Calculated properties

Task: estimate the r2SCAN result for F<sub>6</sub>MnNaSr (space group C2/c, No. 15).
Answer: highest spin magnetic moment among all atomic sites 3.740 μ_B

Task: estimate the GFN1-xTB (tight binding) result for willemite-II silicon nitride (space group I-43d, No. 220) (uniaxially strained by +2.4% along [111], zero transverse strain).
Answer: total energy per atom referenced to zero strain 7.076 meV per atom and σ (uniaxial, tension positive) 8.910 GPa